Crystal; Space group; System; Theory; Remark; E_form [eV atom⁻¹]; measured
Ga3Al3As5P; Cm; -; PBE+D3(BJ); doubtful: it includes the strain energy of another functional's geometry; -0.37; -
SnSi; Imm2; -; PBE; -; 0.15; -
Li3Ag2F5; Immm; -; PBE+D3(BJ); doubtful: it includes the strain energy of another functional's geometry; -2.03; -
Ta2CN; Imm2; -; PET-MAD-S 1.6 (machine-learned potential); -; -0.90; -
WMoS2Se2; Pm; -; LDA; doubtful: it includes the strain energy of another functional's geometry; -0.87; -
Mn2FeSn; Ama2; -; RPBE; doubtful: it includes the strain energy of another functional's geometry; 0.22; -
HfTe2; P-3m1; sheet, 1 layer; r2SCAN; doubtful: it includes the strain energy of another functional's geometry; -0.95; -
W2MoGeSi5; Fmm2; -; PET-MAD-S 1.6 (machine-learned potential); -; -0.28; -
WGeSi; I4mm; -; optB86b-vdW; doubtful: it includes the strain energy of another functional's geometry; -0.10; -
HfSn3Se2S6; C2/m; -; r²SCAN+D3(BJ); -; -0.82; -
TiTa; Cmmm; -; RPBE; doubtful: it includes the strain energy of another functional's geometry; 0.10; -
LiAgTa2Te6; C2/m; -; PBE; doubtful: it includes the strain energy of another functional's geometry; -0.37; -
In4GaSb3As2; Cm; -; PBEsol; -; -0.11; -
Al2PSb; R3m; -; MACE-MPA-0 (machine-learned potential); -; -0.32; -
LaBiScAlO6; I-4; -; SevenNet-0 (machine-learned potential); -; -2.81; -
MgZn3F8; Immm; -; PBEsol; -; -2.62; -
Hf4CN2; I4/mmm; -; r2SCAN; doubtful: it includes the strain energy of another functional's geometry; -1.41; -
IrNiCuAl3; P4mm; -; SevenNet-0 (machine-learned potential); doubtful: it relaxed to a cell whose proportions differ from the given one's by over 8%; -0.63; -
GeSiO4; C2221; -; SevenNet-0 (machine-learned potential); -; -2.24; -
Ti5AlI2; I4/mmm; -; PET-OMat-S (machine-learned potential); doubtful: it includes the strain energy of another functional's geometry; -0.34; -
Ta2NbGe6; C222; -; PBE; doubtful: it includes the strain energy of another functional's geometry; -0.24; -
YScIn2AlN5; Imm2; -; LDA; doubtful: it includes the strain energy of another functional's geometry; -1.11; -
phenacite-type Ge3N4; -; -; PBE+D3; doubtful: it includes the strain energy of another functional's geometry; -0.11; Ge3N4 (phase not stated): formation enthalpy -61.9 kJ/mol, or -0.0917 eV/atom (298 K)
ThSe3; P21/m; -; LDA; -; -1.33; -